| Formula | Theory | Remark | Result |
|---|---|---|---|
| a single W adatom on Cu(100) with Sn in a quarter of its top layer | r²SCAN+rVV10 | not checked against measurements; the adatom is metastable, as it's lower once it enters or rearranges the surface; the added element's arrangement is assumed | lowest hopping diffusion barrier 0.350 eV; adatom–surface atom exchange barrier, Eex 0.008 eV |
| Mo/Rh(2 ML)/Ru(0001) (single adatom, pseudomorphic film) | PBEsol | not checked against measurements; the added element's arrangement is assumed | lowest hopping diffusion barrier 0.540 eV |
| single Mo adatom on W(110) with 0.25 ML Co substituted into the top layer | RPBE | not checked against measurements; the added element's arrangement is assumed | lowest hopping diffusion barrier 1.110 eV; adatom–surface atom exchange barrier, Eex 1.687 eV |
| a single Mo adatom on one layer of pseudomorphic Ru on Mo(110) | r²SCAN+rVV10 | not checked against measurements; the added element's arrangement is assumed | lowest hopping diffusion barrier 0.650 eV; adatom–surface atom exchange barrier, Eex 0.612 eV |
| N/Ta(110) (single adatom) | RPBE | the same calculation in r2SCAN+rVV10 missed its lab check on barriers | lowest hopping diffusion barrier 1.268 eV |